Calculated properties

With GGA-PBE, we obtain for a neutral Al-on-Ga antisite defect (Al(Ga)) (site 4 of 5) in Ga5AlN4P2 (P3m1, trigonal) (periodic cell with 36 atoms) a density of states within about 0.4 eV of the Fermi level of 0.066 states/eV per atom.
Calculations on PbZnPF (P4/nmm, tetragonal) with GGA-PBE (remark: doubtful: the gap is so narrow that the bands may be inverted) yield a mean electron effective mass of 0.24 m_e.
With GGA-PBE, we obtain for a (11-20) slab of hexagonal close-packed yttrium (10.8 Å slab) (remark: doubtful: it includes the strain energy of another functional's geometry) a surface energy of 1.0 J/m2.
Calculations on Ge3Si2C (Imm2, orthorhombic) with PET-MAD-S 1.6 (machine-learned potential) yield a lowest optical phonon at the zone centre (negative if imaginary) of 96.58 cm⁻¹.
Calculations on a (100) film of Y2Sc3N5 (thickness ≈ 10 Å, indexed as {211} in the underlying cubic cell, In substituted for the outermost Y) with GGA-PBEsol yield a mean distance to the nearest neighbour of 2.159 Å, a height between the outermost atoms of 7.995 Å and a distance from a replaced site to the nearest atom of the rest of the film of 2.175 Å.
Calculations on Y substituting for Gd in GdB3O6 (C2/c) (1 in 4) with LAK yield a net spin moment of the cell of 21 μB and a largest spin moment on one atom of 6.706 μB.
Calculations on a (010) slab of La2NiSnO6 (P21/c, monoclinic) (8.7 Å slab) with GGA-PBE yield an electron affinity of 4.1 eV.
With GGA-PBE, we obtain for the (100) surface of Sc2InN3 (C2/m) (4.8 Å film) a work function of 4.0 eV.
With GGA-PBE, we obtain for a (100) slab of In5P2As2Sb (I-4m2, tetragonal) (8.6 Å slab) an electron affinity of 3.7 eV.
Calculations on the (11-20) surface of GeSi4C (P3m1) (5.5 Å film) with GGA-PBEsol yield a work function of 4.8 eV.
Calculations on In5Al2GaTe8 (C2, monoclinic) with LDA (remark: doubtful: it includes the strain energy of another functional's geometry) yield an energy of mixing from In5Ga3Te8 and In5Al3Te8 in the C2 structure of -28.78 meV/atom.
Calculations on a (010) slab of Ge7C (Cm, monoclinic) (9.5 Å slab) with GGA-PBEsol yield a work function of 4.5 eV.
With PBE+D3(BJ), we obtain for a sheet of 4H-niobium diselenide (5L) a cleavage energy of 0.7 J/m2.
With SevenNet-0 (machine-learned potential), we obtain for Zr substituting for Ti (Zr(Ti)) in TiSiO4 (titanium orthosilicate) (C2, monoclinic) (1 out of 6) a substitution energy of 0.0 eV.
With HSE06@PBE, we obtain for a (100) slab of Cd3SSe2 (I-4m2, tetragonal) (8.6 Å slab) an ionization energy of 6.3 eV.
With MS2, we obtain for B6N3AsP2 (P31m) a computed band gap of 0.8 eV.